Computed values

Task: estimate the r2SCAN+rVV10 result for the band of the antisymmetric deformation of CH3 bonded to C (6 modes per cell) at the reacting site after the step O-HfCl3* + tBuOH → O-HfCl2(OtBu)* + HCl (earlier: HfCl4 binds at O-H and loses Cl as HCl) on hydroxylated α-cristobalite SiO<sub>2</sub>(101) (single silanols, 4.9 OH/nm²) (lateral cell size 1.6 nm²) (remark: not checked against measurements; the product may have lower forms).
Answer: out-of-plane IR intensity per cell 7.0 km/mol

Q: What does HSE06-D3(BJ)//r2SCAN+rVV10 give for the etch step (*Ge)(*GeF)2GeF + H2O(g) → (*Ge)(*GeF)GeF(OH) + *GeHF (H2O breaking the Ge-Ge chain bond) on Ge(110) surface with each topmost Ge atom bonded to one F atom (periodic slab with a lateral area of 1.36 nm²) (remark: its k-points omit Γ, so the gap may be too wide)?
A: The theoretical thin-slab energy gap before the reaction step, taking surface states into account is 2.43 eV, the slab valence band maximum (VBM) including surface states, relative to vacuum, before reaction is -7.84 eV, the pre-reaction lowest unoccupied energy level of the slab with respect to vacuum is -5.41 eV and the theoretical E<sub>gap</sub> (thin slab, incl. surface states, products adsorbed) is 2.36 eV.

Task: estimate the HSE06 result for the (Ti<sub>Hf</sub> + Li<sub>i</sub>) complex in monoclinic HfO<sub>2</sub> (spin magnetic moments of 1 and 0 μB in charge states +2 and +1, respectively) (remark: the same atoms are lower as another defect; such energies were too low in their lab check).
Answer: classical (Franck-Condon) emission energy for radiative electron capture at charge +2 4.20 eV

Q: What does r2SCAN ΔSCF on r2SCAN+rVV10 geometries give for an Al atom (bonded to 3 C, and to O of the surface) of intact adsorbed Al2Me6 on α-Al<sub>2</sub>O<sub>3</sub> (0001) (hydroxylated, bridging OH: 15.3 nm⁻²) (coverage 0.73 × 10¹⁴ cm⁻²) (remark: not checked against measurements; partly dissociated, with a bond stretched by over 18%)?
A: The core-level Al 2p3/2 binding-energy shift (relative to Al bonded to 4 C in gaseous Al2Me6) is -1.77 eV, the initial-state part of the Al 2p3/2 shift (relative to Al bonded to 4 C in gaseous Al2Me6) is -0.98 eV and the final-state (screening) part of the Al 2p3/2 shift (relative to Al bonded to 4 C in gaseous Al2Me6) is -0.79 eV.

Task: estimate the RPBE result for BP [F-43m, No. 216] (under (111)[11-2] shear, all other stress components relaxed).
Answer: τ<sub>true</sub>(γ = 42%) 26.0 GPa, τ<sub>true</sub>(γ = 45.5%) 26.3 GPa and τ<sub>true</sub>(γ = 46.4%) 26.4 GPa

Task: estimate the HSE06 ΔSCF on r2SCAN+rVV10 geometries result for a surface Zn atom (bonded to O and 2 F, and to N of the adsorbate; 0.2 Å below the adsorbate-free surface's top heavy atom) beside intact adsorbed SiMe2(NMe2)2 on fluorinated wurtzite ZnO(10-10), with 11.9 F per nm² (coverage 0.75 per nm²) (remark: its lab check passed, but had no case like this; the surface is metastable, as it has a lower form; a bond of the surface opens).
Answer: ΔBE(Zn 2p3/2) vs. the substrate peak -0.07 eV

Task: estimate the HSE06 (relaxed in HSE06) result for H interstitial in 5:1:3 (In:Ga:Zn) amorphous In-Ga-Zn oxide (168-atom model no. 1, E<sub>F</sub> = E<sub>CBM</sub>, chemical potential from ½H<sub>2</sub>) (remark: a learned potential made the glass; the activation energy is too high, to judge by measurements).
Answer: sum of the lowest formation energy and the long-range migration barrier, charge +1 -0.12 eV

Task: estimate the r²SCAN result for the (V<sub>Ga</sub> + H<sub>i</sub>) complex in zinc blende GaP [F-43m, No. 216] (charge -2, atom: Ga with 4 P at 2.31 to 2.39 Å, 3.8 Å from the defect).
Answer: ground-state Bader charge of Ga 0.77 e and Δq<sub>Bader</sub>(Ga) relative to the pristine bulk -0.03 e

Task: estimate the r²SCAN result for hcp Ru (11-21)[1-100] symmetric tilt grain boundary containing Nb (one solute per 0.84 nm² of GB, occupying the most loosely packed Ru site) (remark: this method missed its lab check).
Answer: segregation energy relative to a substitutional site in bulk Ru (negative = favorable segregation) -0.36 eV

Task: estimate the r²SCAN result for interstitial O near the interface of amorphous ZrO2 on amorphous Al2O3 (1.5 Å into the amorphous Al2O3 from interface 1, bonded to 1 Al + 3 Zr at charge +2, bonded to 3 Al + 1 Zr at charge -2) (remark: one site in one model; the glass itself may hold the carrier; the defect moves or rebonds away from this site; its depth differs with its charge; the same calculation in HSE06 missed its lab check).
Answer: (+2/0) charge transition level above the VBM of amorphous ZrO<sub>2</sub> 0.26 eV

Task: estimate the RPBE//r2SCAN+rVV10 result for the etch step (*Si)SnF3 → *SiF + SnF2(g) (SnF2 leaving; once the site has reacted with 2 F2; Sn in place of the reacting Si atom) on Si(100)-(2×1), with one F on each dimer atom (1.18 nm² cell) (remark: r2SCAN+rVV10 missed its lab check on barriers; may include the relief of strain in an etched pit).
Answer: energy barrier for the back reaction from the adsorbed product complex 1.56 eV

Task: estimate the r²SCAN result for Zn_Hf defect near the interface between amorphous HfO<sub>2</sub> and the amorphous In<sub>3</sub>GaZn<sub>2</sub>O<sub>8</sub> beneath it (0.1 Å into the amorphous In3GaZn2O8 from interface 1, at a site bonded to 6 O, Fermi level at the VBM of amorphous In3GaZn2O8, against hcp Zn and hcp Hf) (remark: one site in one model; not checked against measurements).
Answer: formation energy (q = 0) 8.52 eV, formation energy (q = -1) 9.18 eV and formation energy (q = -2) 9.49 eV

Q: What does transition-state theory on r2SCAN+rVV10 give for a Pd adatom on bare AlN(10-10) (remark: this method missed its lab check on barriers; a lower route may have been missed)?
A: The site-to-site jump frequency per path along the second-easiest direction at 25 °C is 0.045 s⁻¹, the site-to-site jump frequency per path along the second-easiest direction at 100 °C is 26 s⁻¹, the site-to-site jump frequency per path along the second-easiest direction at 250 °C is 36000 s⁻¹ and the site-to-site jump frequency per path along the second-easiest direction at 400 °C is 2e+06 s⁻¹.

Task: estimate the HSE06 result for a Fe<sub>Zr</sub> center in m-ZrO<sub>2</sub> (charge -2, spin 2, about C1 symmetry, nucleus: O with 2 Zr at 1.99 to 2.07 Å and 1 Fe at 2.11 Å, 2.11 Å from the atom with the most spin).
Answer: principal component of A(¹⁷O) with the smallest absolute value -7.63 MHz, ¹⁷O principal hyperfine coupling constant (middle by magnitude) -8.75 MHz, largest-magnitude principal value of the ¹⁷O hyperfine tensor -12.5 MHz and core-polarization contribution to the ¹⁷O isotropic hyperfine coupling constant 0.80 MHz

Task: estimate the r²SCAN result for Ar hopping between interstitial positions in RuO<sub>2</sub> [P4<sub>2</sub>/mnm, No. 136] (highest TS for 3D diffusion, Ar coordination: 4 Ru + 6 O, off-lattice host O) (remark: run without spin, though r2SCAN would give the crystal moments).
Answer: Bader charge on Ar 0.07 e and V<sub>Bader</sub>(Ar) 13.2 Å³